formula, case, theory, Wiberg bond order of the Ru–C bond to the ligand, minimum ruthenium–water Wiberg bond index, maximum ruthenium–water bond order (Wiberg)
Ru(CN)(H2O)5²⁺ (aq), "octahedral, doublet, ligand bound by 1 C; ligand, in any protonation state: cyanide", ωB97M-V/SMD//B3LYP-D4 with no outer waters, 0.76, 0.19, 0.41